HSE run on HfTiGe₂Se₈ in I4̄ finished: calculated bandgap = 0.00 eV
GGA-PBEsol run on MoVS₄ (molybdenum vanadium sulfide), arsenic replacing sulfur (As_S) (next to 2 Mo and 1 V) in a sheet, 1/24 substitution finished: N(E) within ~0.4 eV of EF = 0.548 states/eV per atom
r2SCAN+rVV10 run on Mo₂BC in Cmcm, silicon replacing carbon (SiC), 1/8 substitution finished: N(E) within ~0.4 eV of EF = 0.369 states/eV per atom
GGA-PBEsol run on α-Mg₂C₃, iron replacing magnesium (FeMg), 1/16 substitution finished: net spin magnetic moment per cell = 4 Bohr magnetons, largest local magnetic moment (spin contribution) = 2.937 Bohr magnetons